Simulation summary

Calculations on PbCl2-type BaBrCl (Pnma) with r2SCAN+rVV10 yield a crystallographic density Dx of 4.33 g cm⁻³, a formation energy ΔEcp relative to the most competing phases of 82 meV/atom and a cohesive energy of 4.42 eV per atom. In the lab, BaBrCl (Pnma) shows a density of 4.5 g/cm³ (Eu-doped).
Calculations on Sc2Zr (C2/m) with r2SCAN+rVV10 yield a formation energy per atom of 0.00 eV per atom.
With hybrid DFT (HSE06), we obtain for G-La₂Si₂O₇ (P2₁/c, monoclinic) a theoretical direct gap Eg^dir of 6.94 eV.
With PBE0, we obtain for Sc7In8NbF48 (R-3) a V/N of 16.9 Å3/atom.
With DFT (r2SCAN), we obtain for the (022̄7) face of Ba₃Lu₄O₉ (R3, rhombohedral) a surface formation energy of 1.08 J m-2.
With DFT (r2SCAN), we obtain for the (31̄2̄1) face of CaCu₃MnRu₃O₁₂ (R3̄, rhombohedral) a surface formation energy of 1.62 J m-2.
Calculations on Sc₅Co₄Ag (P4/mmm, tetragonal) with r2SCAN+rVV10 yield a bulk modulus of 98 GPa.
Calculations on the (0001) face of CuMn₂O₆ (P3̄1m, trigonal) with r2SCAN+U+rVV10 yield a surface formation energy of 0.99 J m-2.
Calculations on the (001) face of Cu₂HgSnTe₄ (I4̄2m, tetragonal) with BEEF-vdW, on RPBE's structures (remark: relaxed again to a volume 10% larger than its try's) yield an E_ads(H) from BEEF-vdW of 1.15 eV.
Calculations on the (202̄1) face of Mn₃Pt (P6₃/mmc, hexagonal) with DFT (r2SCAN) yield a surface formation energy of 1.61 J m-2.
With DFT (r2SCAN), we obtain for the (201̄) face of UFeZn₂ (P2₁/m, monoclinic) a vacuum work function of 3.87 eV.
With DFT (r2SCAN), we obtain for a neutral missing manganese atom (v(Mn)) in MnPt₄Cu₃ (I4/mmm, tetragonal) (μ_Mn at the Mn-rich limit) an E_form of 2.92 eV.
Calculations on the (041) face of La₂TlN (Cmcm, orthorhombic) with DFT (r2SCAN) yield a vacuum work function of 3.17 eV.
With DFT (r2SCAN), we obtain for the (010) face of Ti₈C₄O₃ (C2/m, monoclinic) a surface formation energy of 1.69 J m-2.
With the study of adsorption in HSE06+D4 (starting from r2SCAN's structures), we obtain for the (111̄) face of La₂O₂(O₂) (C2/m, monoclinic) an E_ads of OH (HSE06+D4) of 1.30 eV.
With DFT (PBEsol), we obtain for BaLaO (P4/nmm, tetragonal) a highest magnetic moment on any atom of 0.22 μ_B, a μ0M of 0.00 T, a Fermi-level spin polarization magnitude of 0.00 % and an energy gain of the FM state over the most stable alternative spin configuration of -6 meV per magnetic atom.
Calculations on Al₅Sb₃Te₃ (Pmm2, orthorhombic) with DD-r2SCANH with spin-orbit coupling yield a lowest direct band-to-band transition energy minus band gap in DD-r2SCANH of 0.05 eV.
Calculations on the (123̄2) face of MgPt₆Al₈ (R3̄, rhombohedral) with DFT (r2SCAN) yield a surface formation energy of 1.53 J m-2.
Calculations on the (001) face of Ca₂PdZn₂ (Immm, orthorhombic) with r2SCAN+rVV10 yield a vacuum work function of 2.29 eV.
With DFT (r2SCAN), we obtain for WIr₄ (R3̄m, rhombohedral) a shear modulus μ of 203 GPa and a modulus of elasticity of 513 GPa.
With DFT (r2SCAN), we obtain for TiNF (Pmmn, orthorhombic) a smallest energy separation to the next band among states near the valence band maximum of 1.30 eV, a hole effective mass in the lightest direction of 0.18 m0, an abs(Ev↑ − Ev↓) of 0.00 eV and a splitting between the top two valence bands at the VBM of 1.38 eV.
Calculations on interstitial Li in AgInS2 (Pna21) with a hydrogen-like model (on r2SCAN's band mass) (remark: a hydrogen-like estimate) yield an EC − ED (DD-RSH-CAM) of 0.02 eV and a DD-RSH-CAM energy separation between the deepest defect level and the nearer of the VBM and CBM of 0.02 eV.
With DD-r2SCANH with spin-orbit coupling, we obtain for ordered Mg₀.₅Zn₀.₅O (I4̄2d, tetragonal) a lowest direct band-to-band transition energy minus band gap in DD-r2SCANH of 0.00 eV.
With DFT (r2SCAN), we obtain for ZrTi₄N₆ (C2/m, monoclinic) a total magnetic moment per atom of 0.00 μB per atom.